α-PbF2 (Pnma), (010) surface, 7.7 Å film by r²SCAN → calculated smallest valence-to-conduction band gap at the same k-point 4.941 eV; vs measured: bulk PbF2 (cubic, Fm-3m): band gap 5.0 eV